formula & symmetry & method & result \\
\hline
TlGaSe2 & I4/mcm & r²SCAN+rVV10 & bulk modulus 35 GPa \\
Fe5Co4 & I4/mmm & r²SCAN with spin–orbit coupling & magnetocrystalline anisotropy constant 0.34 MJ/m³; magnetocrystalline anisotropy (MCA) 0.024 meV per magnetic atom; anisotropy field 0.35 T; magnetic hardness parameter κ 0.27; theoretical maximum energy product 582 kJ/m³; spin magnetization μ₀M 2.42 T \\